Sc3Zn (space group Pm-3m) by PBEsol -> energy of formation -0.1 eV/atom
Au2ZnGa3 (space group P42/mcm) by r2SCAN -> energy of formation -0.2 eV/atom
Ba2BiNbO6 (space group C2/m) by HSE06 (remark: doubtful: it includes the strain energy of another functional's geometry) -> energy of formation -2.6 eV/atom
Au6Si (space group P4/mmm) by AM05 -> energy of formation 0.0 eV/atom
ordered In0.5Al0.5P0.5Sb0.5 (space group P3m1) by PBEsol -> energy of formation -0.2 eV/atom
PdNi2B (space group Cmcm) by PET-OMat-S (machine-learned potential) -> energy of formation -0.2 eV/atom
Ni2AgSn2 (space group P3m1) by PBEsol -> energy of formation -0.2 eV/atom
Ag12Sn2BiSb (space group I4/mmm) by MACE-MPA-0 (machine-learned potential) -> energy of formation 0.0 eV/atom
Fr2TiH6 (space group P-3m1) by PBEsol -> energy of formation 0.0 eV/atom
KHF2 (space group P63/mmc) by PBEsol -> energy of formation -2.3 eV/atom; vs experiment: KHF2 (alpha): formation enthalpy = -927.68 kJ/mol (298 K)
SnAu2InBi (space group P3m1) by PBEsol -> energy of formation 0.0 eV/atom
W4Pd (space group Fmmm) by r2SCAN -> energy of formation 0.1 eV/atom